1. Ni₂CoRuSi₈ (R3̄m): DFT (PBEsol) average volume per atom 13.3 Å³/atom
2. ZrTa5B6 (C2/m), +2% biaxial strain in the (001) plane, other dimensions held: DFT (PBEsol) calculated energy band gap 0.00 eV
3. Pb₄Na₂Rb₂SbAs₃ (Cm), biaxially strained by +2% in the (001) plane, cell otherwise fixed: DFT (r2SCAN) hole effective mass (harmonic mean over directions) 0.423 m_e, elastic strain energy 4.280 meV per atom, average of the two in-plane principal stresses (tension taken as positive) 0.975 GPa
4. PbTlBr₃ (Pnma): DFT (r2SCAN) average electron effective mass 0.42 m_e
5. SnZnNa₂Se₄ (I4̄2m): MS-PBEl hole effective mass (harmonic mean over directions) 0.698 m_e
6. HfZrAsP (P-6m2): DFT (PBEsol) c33 248.4 GPa, c44 135.4 GPa, VRH Poisson's ratio 0.253, speed of sound (longitudinal, polycrystalline) 5.512 km s⁻¹, polycrystalline transverse sound velocity 3.168 km s⁻¹, Debye temperature ΘD from the average sound velocity 395.6 K
7. MgCdHg2Se4 (R3m): DFT (PBEsol) lowest optical-branch frequency at the BZ center (negative for an imaginary mode) 19.85 cm⁻¹
8. AlNiPtMn (F4̄3m), under 4 GPa pressure: DFT (PBEsol) average volume per atom 12.8 Å³/atom
9. SnCoRh₂ (I4/mmm): DFT (LDA) formation energy -0.19 eV atom⁻¹
10. YC (F-43m): DFT (r2SCAN) ρ 4.141 g/cm³, average nearest-neighbor distance 2.360 angstrom, a 5.450 angstrom, shortest interatomic distance involving Y 2.360 angstrom
11. 2H-WTe₂: r2SCAN+rVV10 average volume per atom 25.8 Å³/atom
12. HfU₂ (P6/mmm): HSE03 calculated energy band gap 0.00 eV
13. Cu₃Pt (P4/nmm), (001)-plane biaxial strain: -1.2%: DFT (r2SCAN) average volume per atom 12.5 Å³/atom
14. Sn₄CuNi₂ (R3̄m): MACE-MPA-0 (machine-learned potential) c44 40.14 GPa, VRH Poisson's ratio 0.309, speed of sound (longitudinal, polycrystalline) 4.005 km s⁻¹, polycrystalline transverse sound velocity 2.107 km s⁻¹, Debye temperature ΘD from the average sound velocity 261.1 K
15. ordered Sc₀.₆Ga₀.₄N (I4̄m2): SCAN+rVV10 calculated energy band gap 2.42 eV
16. CsUAuTe3 (Cmcm): PBEsol+SOC net magnetic moment μ 0.28 μB/atom
17. TiBiF₆ (R3̄), uniaxial [0001] strain of -0.75%: DFT (r2SCAN) average volume per atom 15.5 Å³/atom
18. Ga₂In₂ScN₅ (Immm): DFT (r2SCAN) (remark: doubtful) average electron effective mass 0.28 m_e
19. Cs4Ta3NbO12 (Im-3m): DFT (PBEsol) average electron effective mass 0.39 m_e
20. BiSr₃O₆ (R3̄): OFR2 mean density of states in a window of roughly ±0.2 eV centred on EF 1.208 states/eV per atom
21. Ba2RuAu (R3m): PBEsol+DMFT max. long-lived d moment (PM state) 0.215 Bohr magnetons, highest instantaneous on-site magnetic moment of the d electrons 1.398 Bohr magnetons, QP mass enhancement 1.107
22. Nb4VC4 (I4/m), on the lattice of Nb4ZrC4: DFT (PBEsol) mean density of states in a window of roughly ±0.2 eV centred on EF 0.505 states/eV per atom, spin polarization ratio near the Fermi energy -5.87 %, largest local spin magnetic moment μ_spin 0.743 Bohr magnetons
23. Ni₂MnNb (I4/mmm), 120° spiral spin structure: DFT (LDA) net magnetic moment μ 0.00 μB/atom
24. CuSrOF (P4/nmm): r2SCAN+D3(BJ) lowest optical-branch frequency at the BZ center (negative for an imaginary mode) -261.2 cm⁻¹